Formula, Symmetry, Functional, Atomic volume [A^3/atom]
tetragonal Cu2HfY3, P4/mmm, DFT (r2SCAN), 22.8